Calculated properties

crystal; space group; case; method; remark; result
aqueous SiF₃-OSi(OH)F₂ + HF₂⁻ reaction (Si–O cleavage, SiO₂ cluster model); -; 3 additional explicit water molecules, 1 M etchant, associative pathway, not the lowest path found; ωB97M-V/C-PCM//B3LYP-D4; "this method missed its lab check; rough, as a constrained structure stands in for a saddle"; effective activation Gibbs energy at 25 °C (maximum rise above the lowest preceding minimum, reactants included) 38.6 kJ/mol
diamond cubic Si; Fd-3m; Pt on Si's site next to interstitial C, charge +1, spin 1/2, about Cs symmetry, nucleus: Si with 1 C at 1.84 Å, 3 Si at 2.33 to 2.44 Å and 1 Pt at 2.68 Å, 1.84 Å from the atom with the most spin; HSE06 hybrid DFT; the isotropic part lacks core polarization; "A_iso(²⁹Si) 30.3 MHz; anisotropic part b of the silicon-29 hyperfine interaction (where A∥ = a + 2b) 0.67 MHz"